{"compound": "gas-phase reaction Rh(C5Me5)(CO)2 → Rh(CO)2 + C5Me5", "method": "a collision-limit estimate on r²SCAN-D4//PBE0-D3(BJ)", "remark": "not checked against measurements", "log₁₀ of the upper-bound high-pressure-limit rate coefficient in s⁻¹ at 200 °C": -18.2, "log₁₀ of the upper-bound high-pressure-limit rate coefficient in s⁻¹ at 300 °C": -11.5, "log₁₀ of the upper-bound high-pressure-limit rate coefficient in s⁻¹ at 400 °C": -6.8}
{"compound": "reaction HfCp2NCl* → HfCp2N* + Cl* on Hf/N-terminated HfN(100)", "method": "optB88-vdW//rev-vdW-DF2", "remark": "the same calculation in rev-vdW-DF2 missed its lab check", "activation energy from the adsorbed reactant [eV]": 0.89}
{"compound": "gas-phase reaction LaCp2(SMe) → LaCp2 + SMe", "method": "a collision-limit estimate on PBE0-D3(BJ)", "remark": "not checked against measurements", "log₁₀ of the upper-bound high-pressure-limit rate coefficient in s⁻¹ at 200 °C": -20.2, "log₁₀ of the upper-bound high-pressure-limit rate coefficient in s⁻¹ at 300 °C": -13.3, "log₁₀ of the upper-bound high-pressure-limit rate coefficient in s⁻¹ at 400 °C": -8.5}
{"compound": "amorphous multicomponent oxide with In, Ga and Zn cations in a mole ratio of 5:1:6", "system": "Zn atom (neighbours O at 1.94, 1.98 and 2.01 Å; H at 1.71 Å; nearest metal Zn at 3.01 Å; 1.71 Å from the defect) at an O vacancy holding two H (charge +2; as one H on metal and a hydroxyl; the missing O was bonded to 4 Zn; nearest metals Zn at 1.9 Å, Zn at 1.9 Å, Zn at 2.0 Å, Zn at 2.0 Å and Ga at 3.6 Å)", "method": "DFT-r2SCAN", "remark": "such values missed their lab check; a learned potential made the glass", "C_Q(⁶⁷Zn) [MHz]": -12.7, "EFG asymmetry parameter η": 0.07}
{"compound": "monoclinic zirconium(IV) oxide", "system": "Zn atom occupying a Zr lattice site, net magnetization 2 μB (q = +2), 1 μB (q = +1)", "method": "DD-r²SCAN", "remark": "the same atoms are lower as another defect; one charge is never the lowest (negative U); the host also self-traps holes; from an extrapolated curve; such barriers missed their lab check, and real ones can be far lower", "classical hole capture barrier at charge +1 from the configuration coordinate diagram [eV]": 0.01, "ΔEb for h⁺ capture (Marcus), initial charge state +1 [eV]": 0.01}
{"compound": "heterostructure of SiO₂ on 4H-SiC with (11-20) substrate orientation", "system": "Si atom (bonded to 3 C at 1.84 to 1.87 Å and 1 O at 1.84 Å; 1.9 Å from the defect's centre; 2.3 Å into the 4H-SiC from the interface) at a C vacancy (charge +2; 2.2 Å into the 4H-SiC from the interface) in a stack", "method": "PBEsol ΔSCF on HSE06 geometries", "remark": "atoms' shifts narrowly missed their lab check; one small model of the interface; atoms move off their sites; a final state kept from drawing electrons into an empty level; the frozen core made Si's shifts 12% too large in test molecules", "ΔEB(Si 2p) relative to the mean EB inside the 4H-SiC without the defect [eV]": 1.66, "initial-state term of the Si 2p XPS chemical shift, measured from the mean peak position within the 4H-SiC of the defect-free model [eV]": 1.55, "Si 2p final-state shift with respect to the mean line in the interior of pristine 4H-SiC [eV]": 0.11}
{"compound": "initial complex formed between Sn(CH₃O)₂Cl₂ and CH₃OH in the gas phase before protolytic cleavage to Sn(CH₃O)₃Cl and HCl", "system": "in the singlet electronic state", "method": "ωB97X-D3(BJ)", "S_rel (298 K, 1 bar, separated reactants as zero) [J/(mol K)]": -160.7, "overall charge on the first reactant's atoms by Hirshfeld (stockholder) partitioning [e]": -0.22}
{"compound": "SiH3 adsorbed on Si-terminated PtSi(011) (axes b < a < c) precovered with 3.8 CH2CHCH2 per nm²", "system": "1.58 nm² cell", "method": "rev-vdW-DF2", "d_min(Si_ads-Si_surf) [angstrom]": 2.36, "adsorbate Si–H bond length [angstrom]": 1.50}
{"compound": "a-Ga-Zn-O (cation ratio Ga:Zn = 5:1)", "system": "O atom (of a hydroxyl; neighbours Ga at 2.01 Å (which has 4 O), Ga at 2.01 Å (3 O); H at 0.970 Å; 0.97 Å from the defect) at interstitial H (charge -1; as a hydroxyl; nearest metals Ga at 2.4 Å, Ga at 2.5 Å, Ga at 2.6 Å, Ga at 3.1 Å and Ga at 3.2 Å)", "method": "HSE06 ΔSCF on r²SCAN geometries", "remark": "a learned potential made the glass; metals trap two of the electrons; includes a lasting rearrangement of the glass; without the cell's charged background, about 0.2 eV higher per unit of positive charge", "O 1s chemical shift in binding energy, referenced to the average of all O sites in the defect-free film [eV]": 1.39}
{"compound": "a Si dangling bond (backed by two Si and one O) near the interface of HfO2 on Si(001)", "system": "0.4 Å into the Si from interface 1, the upper (001) face of Si against HfO2, total charge 0, reaction: Si-H → bare Si + H in a nearby bond", "method": "HISS", "remark": "one path at one site in one model; the same calculation in HSE06 missed its lab check", "activation energy of the forward reaction [eV]": 3.07}
{"compound": "amorphous Ga-Zn oxide (Ga:Zn = 1:2)", "system": "O atom (neighbours Zn at 1.86 Å (which has 3 O), Zn at 1.95 Å (4 O), Zn at 1.96 Å (4 O), Zn at 2.08 Å (4 O)), defect-free, quenched sample 6, 1 eV broadening, energy scale calibrated to ZnO's measured peak", "method": "r²SCAN with half a core hole", "remark": "not checked against measurements; a learned potential made the glass", "O K-edge XAS peak cross-section (1st of 3 peaks) [Mb]": 1.26, "O K-edge XAS intensity at the top of peak 2 of 3 (as a cross section) [Mb]": 0.97, "σ_abs at the 3rd of 3 O K-edge peaks [Mb]": 0.55}
{"compound": "(101) surface of α-cristobalite SiO₂ with 4.9 Q³ silanols per nm²", "system": "reaction Ge-O-H* + SiCl4 → Ge-O-SiCl3* + HCl (next cycle's ligand exchange; following O-H* + GeCl4 → O-GeCl3* + HCl and then O-GeCl3* + H2O → O-GeCl2(OH)* + HCl and then O-GeCl2(OH)* + H2O → O-GeCl(OH)2* + HCl and then O-GeCl(OH)2* + H2O → O-Ge(OH)3* + HCl; the grafted Ge is bonded to one O of the surface), in-plane supercell area of 1.63 nm²", "method": "transition-state theory on HSE06-D3(BJ)//r²SCAN+rVV10", "remark": "r2SCAN+rVV10 missed its lab check on barriers; a lower path may exist", "log_10 k(300 °C) for barrier crossing by the adsorbed reactant (k in s⁻¹)": 5.0, "log_10 k(400 °C) for barrier crossing by the adsorbed reactant (k in s⁻¹)": 6.0}
{"compound": "A-type lanthanum sesquioxide", "system": "Co atom occupying a La lattice site, charge +1, spin 5/2, about C3v symmetry, nucleus: La with 7 O at 2.34 to 2.82 Å, 5.34 Å from the atom with the most spin", "method": "DD-PBE0 on HSE06 geometries", "spin density integrated over the atom's Voronoi cell [electrons]": 0.000}
{"compound": "gas-phase oxidative addition Ir(EtCp)(CO) + NH3 → IrH(EtCp)(NH2)(CO)", "method": "ωB97M-V on a saddle from the learned potential OrbMol-v2", "remark": "not checked against measurements; DFT didn't confirm this saddle; strong spin-orbit coupling is left out", "transition-state electronic energy relative to the separated reactants, triplet path [kJ mol⁻¹]": 160.4}
{"compound": "2H-aluminium nitride", "system": "H interstitial adjacent to a Ca atom occupying an Al lattice site, charge -1, spin 1/2, about Cs symmetry, nucleus: Al with 4 N at 1.85 to 1.94 Å and 1 H at 2.00 Å, 2.0 Å from the atom with the most spin, mean of 2 alike", "method": "DD-PBE0 on HSE06 geometries", "remark": "this charge is never the stable one; the isotropic part lacks core polarization", "isotropic component of the aluminum-27 hyperfine interaction [MHz]": -9.54, "axial part b of the aluminum-27 hyperfine interaction (A∥ = A_iso + 2b) [MHz]": 0.96}
{"compound": "IrAl", "space_group": "Pm-3m", "system": "Br migration by the interstitial mechanism", "method": "DFT-r2SCAN", "remark": "not checked against measurements; the real crystal is probably full of vacancies, unlike this ideal one; the small cell strains the interstitial, raising its energy; the small cell strains the saddle, raising its energy; the path seems to pass a lower site, so the real barrier is higher", "3D migration energy barrier Em without zero-point correction [eV]": 1.05, "3D migration energy barrier Em with zero-point correction [eV]": 1.04}